DFT results

formula & symmetry & method & result \\
\hline
MnAl3 & P42/mnm & r²SCAN & mean Bader basin volume V$_{Bader}$ of Mn 29.8 Å³; mean Bader basin volume V$_{Bader}$ of Al 11.7 Å³ \\
La$_{6}$ZnN$_{2}$ (lanthanum zinc nitride) & I4/mmm & r2SCAN+rVV10 & mean Bader basin volume V$_{Bader}$ of La 29.0 Å³; mean Bader basin volume V$_{Bader}$ of Zn 31.6 Å³; mean Bader basin volume V$_{Bader}$ of N 14.9 Å³ \\
PdAl & P213 & r²SCAN & mean Bader basin volume V$_{Bader}$ of Pd 22.2 Å³; mean Bader basin volume V$_{Bader}$ of Al 6.6 Å³ \\
C5H16Cl2O9P2Zn & P-1 & r2SCAN+rVV10 & mean Bader basin volume V$_{Bader}$ of Zn 8.7 Å³; mean Bader basin volume V$_{Bader}$ of H 4.9 Å³; mean Bader basin volume V$_{Bader}$ of C 9.1 Å³; mean Bader basin volume V$_{Bader}$ of P 3.4 Å³; mean Bader basin volume V$_{Bader}$ of O 16.0 Å³; mean Bader basin volume V$_{Bader}$ of Cl 28.8 Å³ \\
Ba-Au-Ga compound Ba$_{3}$Au$_{2}$Ga$_{2}$ & Immm & r²SCAN & mean Bader basin volume V$_{Bader}$ of Ba 31.0 Å³; mean Bader basin volume V$_{Bader}$ of Au 38.8 Å³; mean Bader basin volume V$_{Bader}$ of Ga 25.7 Å³ \\
Ba-Cu-Sn compound Ba$_{3}$Cu$_{2}$Sn$_{7}$ & Cmmm & r²SCAN & mean Bader basin volume V$_{Bader}$ of Ba 27.1 Å³; mean Bader basin volume V$_{Bader}$ of Cu 18.7 Å³; mean Bader basin volume V$_{Bader}$ of Sn 31.9 Å³ \\
ScSnTe3 & P21/m & r2SCAN+rVV10 & mean Bader basin volume V$_{Bader}$ of Sc 11.9 Å³; mean Bader basin volume V$_{Bader}$ of Sn 23.5 Å³; mean Bader basin volume V$_{Bader}$ of Te 41.0 Å³ \\
Na$_{2}$WF$_{6}$ (sodium tungsten fluoride) & P4$_{2}$/mnm & r2SCAN+U & mean Bader basin volume V$_{Bader}$ of Na 8.2 Å³; mean Bader basin volume V$_{Bader}$ of W 11.6 Å³; mean Bader basin volume V$_{Bader}$ of F 16.5 Å³ \\
B$_{6}$Ba$_{7}$GaO$_{18}$ & R$\bar{3}$ & r²SCAN & mean Bader basin volume V$_{Bader}$ of Ba 24.0 Å³; mean Bader basin volume V$_{Bader}$ of Ga 7.2 Å³; mean Bader basin volume V$_{Bader}$ of B 1.6 Å³; mean Bader basin volume V$_{Bader}$ of O 15.8 Å³ \\
RbBiHgTe$_{3}$ (rubidium bismuth mercury telluride) & Cmcm & r2SCAN+rVV10 & mean Bader basin volume V$_{Bader}$ of Rb 28.9 Å³; mean Bader basin volume V$_{Bader}$ of Bi 25.9 Å³; mean Bader basin volume V$_{Bader}$ of Hg 26.7 Å³; mean Bader basin volume V$_{Bader}$ of Te 43.5 Å³ \\
Zr-Pd-Ga compound Zr$_{4}$PdGa & I422 & r²SCAN & mean Bader basin volume V$_{Bader}$ of Zr 19.3 Å³; mean Bader basin volume V$_{Bader}$ of Pd 22.9 Å³; mean Bader basin volume V$_{Bader}$ of Ga 21.2 Å³ \\
K$_{4}$GdNp$_{3}$O$_{12}$ (potassium gadolinium neptunium oxide) & C2/m & r2SCAN+U & mean Bader basin volume V$_{Bader}$ of K 18.4 Å³; mean Bader basin volume V$_{Bader}$ of Gd 14.6 Å³; mean Bader basin volume V$_{Bader}$ of Np 14.3 Å³; mean Bader basin volume V$_{Bader}$ of O 15.3 Å³ \\
Ti3Pd2Sn3 & P-62m & r²SCAN & mean Bader basin volume V$_{Bader}$ of Ti 11.4 Å³; mean Bader basin volume V$_{Bader}$ of Pd 20.5 Å³; mean Bader basin volume V$_{Bader}$ of Sn 23.8 Å³ \\
AtBi$_{2}$O$_{4}$Y & P4/mmm & r²SCAN & mean Bader basin volume V$_{Bader}$ of Y 12.2 Å³; mean Bader basin volume V$_{Bader}$ of Bi 20.7 Å³; mean Bader basin volume V$_{Bader}$ of O 13.8 Å³; mean Bader basin volume V$_{Bader}$ of At 42.7 Å³ \\
La-Zr-Ti-Ir compound LaZrTiIr$_{2}$ & I$\bar{4}$m2 & r²SCAN & mean Bader basin volume V$_{Bader}$ of La 22.6 Å³; mean Bader basin volume V$_{Bader}$ of Zr 14.6 Å³; mean Bader basin volume V$_{Bader}$ of Ti 11.5 Å³; mean Bader basin volume V$_{Bader}$ of Ir 29.4 Å³ \\
Br$_{2}$ClNY$_{2}$ & C2/m & r2SCAN+rVV10 & mean Bader basin volume V$_{Bader}$ of Y 14.3 Å³; mean Bader basin volume V$_{Bader}$ of N 18.0 Å³; mean Bader basin volume V$_{Bader}$ of Br 34.3 Å³; mean Bader basin volume V$_{Bader}$ of Cl 27.1 Å³ \\
Ba-Au-In compound BaAu$_{3}$In$_{4}$ & P4/mmm & r²SCAN & mean Bader basin volume V$_{Bader}$ of Ba 27.2 Å³; mean Bader basin volume V$_{Bader}$ of Au 28.1 Å³; mean Bader basin volume V$_{Bader}$ of In 22.6 Å³ \\
ClLa$_{4}$P$_{2}$Se & P2/m & r2SCAN+rVV10 & mean Bader basin volume V$_{Bader}$ of La 23.5 Å³; mean Bader basin volume V$_{Bader}$ of P 31.3 Å³; mean Bader basin volume V$_{Bader}$ of Se 34.0 Å³; mean Bader basin volume V$_{Bader}$ of Cl 28.1 Å³ \\
CuGeSe$_{4}$Zn$_{2}$ & I$\bar{4}$2m & r²SCAN & mean Bader basin volume V$_{Bader}$ of Cu 15.3 Å³; mean Bader basin volume V$_{Bader}$ of Zn 14.9 Å³; mean Bader basin volume V$_{Bader}$ of Ge 20.1 Å³; mean Bader basin volume V$_{Bader}$ of Se 30.2 Å³ \\
As$_{5}$PY$_{6}$ & C2/m & r²SCAN & mean Bader basin volume V$_{Bader}$ of Y 15.5 Å³; mean Bader basin volume V$_{Bader}$ of As 33.6 Å³; mean Bader basin volume V$_{Bader}$ of P 32.1 Å³ \\
Ba-Cu-Zn-Ga compound BaCuZnGa$_{2}$ & I$\bar{4}$m2 & r²SCAN & mean Bader basin volume V$_{Bader}$ of Ba 25.8 Å³; mean Bader basin volume V$_{Bader}$ of Cu 18.3 Å³; mean Bader basin volume V$_{Bader}$ of Zn 18.3 Å³; mean Bader basin volume V$_{Bader}$ of Ga 21.9 Å³ \\
monoclinic GdRb3Br6 & C2 & r2SCAN+rVV10 & mean Bader basin volume V$_{Bader}$ of Rb 29.2 Å³; mean Bader basin volume V$_{Bader}$ of Gd 17.1 Å³; mean Bader basin volume V$_{Bader}$ of Br 43.9 Å³ \\
Pd$_{3}$InSb$_{2}$ (palladium indium antimonide) & Cmcm & r²SCAN & mean Bader basin volume V$_{Bader}$ of Pd 19.2 Å³; mean Bader basin volume V$_{Bader}$ of In 19.5 Å³; mean Bader basin volume V$_{Bader}$ of Sb 22.4 Å³ \\
Pd-Cu-Ag compound Pd$_{4}$Cu$_{7}$Ag & P$\bar{1}$ & r²SCAN & mean Bader basin volume V$_{Bader}$ of Pd 15.6 Å³; mean Bader basin volume V$_{Bader}$ of Cu 11.5 Å³; mean Bader basin volume V$_{Bader}$ of Ag 14.9 Å³ \\
Ca-Al compound Ca$_{2}$Al & Pnma & r²SCAN & mean Bader basin volume V$_{Bader}$ of Ca 17.6 Å³; mean Bader basin volume V$_{Bader}$ of Al 56.5 Å³ \\
CaLaMnNbO$_{6}$ & Pc & r2SCAN+U & mean Bader basin volume V$_{Bader}$ of Ca 12.1 Å³; mean Bader basin volume V$_{Bader}$ of La 18.2 Å³; mean Bader basin volume V$_{Bader}$ of Mn 11.8 Å³; mean Bader basin volume V$_{Bader}$ of Nb 9.6 Å³; mean Bader basin volume V$_{Bader}$ of O 14.4 Å³ \\
Br$_{2}$IPb & C2/m & r2SCAN+rVV10 & mean Bader basin volume V$_{Bader}$ of Pb 25.0 Å³; mean Bader basin volume V$_{Bader}$ of I 45.5 Å³; mean Bader basin volume V$_{Bader}$ of Br 37.9 Å³ \\
Sr$_{3}$GaSb (strontium gallium antimonide) & C2/m & r2SCAN+rVV10 & mean Bader basin volume V$_{Bader}$ of Sr 26.2 Å³; mean Bader basin volume V$_{Bader}$ of Ga 44.2 Å³; mean Bader basin volume V$_{Bader}$ of Sb 57.4 Å³ \\
Ca3AlN3 & P21/c & r²SCAN & mean Bader basin volume V$_{Bader}$ of Ca 12.8 Å³; mean Bader basin volume V$_{Bader}$ of Al 4.0 Å³; mean Bader basin volume V$_{Bader}$ of N 19.8 Å³ \\
MnNa$_{2}$SSe$_{2}$ & C2/m & r²SCAN & mean Bader basin volume V$_{Bader}$ of Na 9.3 Å³; mean Bader basin volume V$_{Bader}$ of Mn 10.2 Å³; mean Bader basin volume V$_{Bader}$ of Se 32.9 Å³; mean Bader basin volume V$_{Bader}$ of S 30.0 Å³ \\
α-B$_{5}$CsO$_{8}$ & - & r²SCAN & mean Bader basin volume V$_{Bader}$ of Cs 35.4 Å³; mean Bader basin volume V$_{Bader}$ of B 1.5 Å³; mean Bader basin volume V$_{Bader}$ of O 16.6 Å³ \\
Y-Pd-In compound YPd$_{4}$In$_{8}$ & I4/mmm & r²SCAN & mean Bader basin volume V$_{Bader}$ of Y 18.1 Å³; mean Bader basin volume V$_{Bader}$ of Pd 19.7 Å³; mean Bader basin volume V$_{Bader}$ of In 20.8 Å³ \\